DFT results

[HSE06 on r2SCAN geometries] a-InGaZnO (In:Ga:Zn = 2:3:1), nearest metal to an H on metal at an O vacancy holding two H (charge +2) (remark: such values missed their lab check; a learned potential made the glass; some sites include a lasting rearrangement of the glass): size of the quadrupole coupling C_Q of ⁷¹Ga (mean over 8 sites where that is Ga) = 17.9 MHz, size of the quadrupole coupling C_Q of ⁷¹Ga (lowest of 8 sites where that is Ga) = 7.3 MHz, size of the quadrupole coupling C_Q of ⁷¹Ga (highest of 8 sites where that is Ga) = 28.6 MHz, scatter (1σ) of the size of the quadrupole coupling C_Q of ⁷¹Ga (over 8 sites where that is Ga) = 7.5 MHz
[HSE06 on r2SCAN geometries] a-InGaZnO (In:Ga:Zn = 2:1:1), nearest metal to an H on metal at interstitial H (charge -1) (remark: such values missed their lab check; a learned potential made the glass; some sites include a lasting rearrangement of the glass; most sites probably have a lower form): size of the quadrupole coupling C_Q of ⁷¹Ga (mean over 8 sites where that is Ga) = 17.9 MHz, size of the quadrupole coupling C_Q of ⁷¹Ga (lowest of 8 sites where that is Ga) = 2.9 MHz
[r²SCAN] a-InGaZnO (In:Ga:Zn = 1:3:2), nearest metal to an H on metal at interstitial H (charge -1) (remark: such values missed their lab check; a learned potential made the glass; some sites include a lasting rearrangement of the glass; most sites probably have a lower form): size of the quadrupole coupling C_Q of ⁷¹Ga (mean over 12 sites where that is Ga) = 20.1 MHz, size of the quadrupole coupling C_Q of ⁷¹Ga (lowest of 12 sites where that is Ga) = 7.0 MHz, size of the quadrupole coupling C_Q of ⁷¹Ga (highest of 12 sites where that is Ga) = 40.0 MHz, scatter (1σ) of the size of the quadrupole coupling C_Q of ⁷¹Ga (over 12 sites where that is Ga) = 7.9 MHz, size of the quadrupole coupling C_Q of ⁷¹Ga (mean over the 5 sites where it's bonded to 3 O and 1 H) = 20.6 MHz, size of the quadrupole coupling C_Q of ⁷¹Ga (mean over the 6 sites where it's bonded to 4 O and 1 H) = 20.3 MHz
[HSE06 on r2SCAN geometries] amorphous Ga-Zn oxide (Ga:Zn = 2:1), nearest metal to an H on metal at an O vacancy holding one H (charge +1) (remark: such values missed their lab check; a learned potential made the glass; some sites include a lasting rearrangement of the glass): size of the quadrupole coupling C_Q of ⁷¹Ga (mean over 23 sites where that is Ga) = 19.2 MHz, size of the quadrupole coupling C_Q of ⁷¹Ga (lowest of 23 sites where that is Ga) = 8.5 MHz, size of the quadrupole coupling C_Q of ⁷¹Ga (highest of 23 sites where that is Ga) = 29.3 MHz, scatter (1σ) of the size of the quadrupole coupling C_Q of ⁷¹Ga (over 23 sites where that is Ga) = 6.3 MHz, size of the quadrupole coupling C_Q of ⁷¹Ga (mean over the 18 sites where it's bonded to 3 O and 1 H) = 20.0 MHz, size of the quadrupole coupling C_Q of ⁷¹Ga (mean over the 5 sites where it's bonded to 4 O and 1 H) = 16.1 MHz
[HSE06 on r2SCAN geometries] a-InGaZnO (In:Ga:Zn = 2:1:3), nearest metal to an H on metal at an O vacancy holding one H (charge -1; with two electrons trapped on metals) (remark: such values missed their lab check; a learned potential made the glass; most sites may ionize in a larger cell; some sites aren't minima in HSE06; some sites include a lasting rearrangement of the glass; most sites are probably less stable than at charge +1): size of the quadrupole coupling C_Q of ⁷¹Ga (mean over 4 sites where that is Ga) = 18.3 MHz, size of the quadrupole coupling C_Q of ⁷¹Ga (lowest of 4 sites where that is Ga) = 13.9 MHz, size of the quadrupole coupling C_Q of ⁷¹Ga (highest of 4 sites where that is Ga) = 26.3 MHz, scatter (1σ) of the size of the quadrupole coupling C_Q of ⁷¹Ga (over 4 sites where that is Ga) = 5.4 MHz
[HSE06 on r2SCAN geometries] amorphous InGaO_x (In/Ga = 2/1), nearest metal to an H on metal at an O vacancy holding one H (charge +1) (remark: such values missed their lab check; a learned potential made the glass; some sites aren't minima in HSE06; some sites include a lasting rearrangement of the glass): size of the quadrupole coupling C_Q of ⁷¹Ga (mean over 14 sites where that is Ga) = 16.2 MHz, size of the quadrupole coupling C_Q of ⁷¹Ga (lowest of 14 sites where that is Ga) = 7.4 MHz, size of the quadrupole coupling C_Q of ⁷¹Ga (highest of 14 sites where that is Ga) = 25.2 MHz, scatter (1σ) of the size of the quadrupole coupling C_Q of ⁷¹Ga (over 14 sites where that is Ga) = 6.4 MHz, size of the quadrupole coupling C_Q of ⁷¹Ga (mean over the 7 sites where it's bonded to 3 O and 1 H) = 20.4 MHz, size of the quadrupole coupling C_Q of ⁷¹Ga (mean over the 6 sites where it's bonded to 4 O and 1 H) = 12.8 MHz